DFT results

- BiSb3Se4Te2, atomically thin sheet, -0.8% equibiaxial in-plane strain: HSE06@PBE calculated direct band gap 1.652 eV
- Sn2Zn4SiGeO12 [R3]: PBE+D3(BJ) directionally averaged hole effective mass (harmonic mean) 2.597 m₀